Simulation summary

At the r2SCAN level, the (010) surface of Hf2TiCrC4 (space group C2/m) (4.7 Å film) (remark: doubtful) shows a work function φ of 3.88 eV. According to HSEsol, As incorporated on the Se sublattice (As(Se)) (next to 1 Mo and 2 Ti) in a sheet of Mo1 Se4 Ti1 (6.25% As) has an electronic DOS in a window of about ±0.4 eV centered on the Fermi energy of 0.204 states/eV per atom.